Simulation summary

| Crystal | System | Theory | Remark | Result |
|---|---|---|---|---|
| α-cristobalite SiO2(101) with 4.9 single silanols per nm² | reaction O-SiMe2(NMe2)* → O-SiHMe2* + MeN=CH2 (β-hydride elimination; following O-H* + SiMe2(NMe2)2 → O-SiMe2(NMe2)* + HNMe2; the grafted Si is bonded to one O of the surface), 1.63 nm² cell | ωB97M-V//r2SCAN+rVV10 with a CCSD(T) cluster correction | not checked against measurements | E$_{act}$ 3.75 eV; backward barrier from the adsorbed products 1.73 eV |
| H-capped silicon (100)-(2×1) surface, one H on each atom of the dimers | reaction PH2(tBu) → PH(tBu)* + H* (opening one of the surface's Si-Si bonds; PH2(tBu) = (tert-butyl)phosphine), 1.18 nm² supercell | optB88-vdW//r2SCAN+rVV10 | r2SCAN+rVV10 missed its lab check on barriers | activation barrier from the adsorbed state 1.09 eV; transition-state energy referenced to the reactants at infinite separation 0.64 eV |
| hydrogen-passivated silicon (001) surface with 2×1 periodicity | reaction H* + H* → H2(g) (recombinative desorption) at facing atoms of two dimer rows (Ge-H and Ge-H), 2.36 nm² surface cell | r2SCAN+rVV10 | this method missed its lab check on barriers; the path was followed in a higher electronic state | E$_{act}$ 2.06 eV; backward barrier from the adsorbed products 0.33 eV |
| amorphous Si3N4 with 4.3 NH2 and 4.3 NH per nm² | reaction [C2H3O2]* + Hf(OtBu)4 → OtBu* + [C2H3O2]Hf(OtBu)3 (Hf(OtBu)4 = tetrakis(tert-butoxo)hafnium) at a full inhibitor layer of acetic acid (bound by AcOH + NH2* → C2H3O2* + NH3; 4.3 per nm²), 1.16 nm² cell | r2SCAN+rVV10 | not checked against measurements; a higher saddle may lie on the way; crowded by its periodic images; from a constrained structure, not a true saddle; its edge-sharing tetrahedra may be unusually reactive; one patch of a glass that a learned potential made; the slab has a lower form | activation barrier from the adsorbed state 2.71 eV |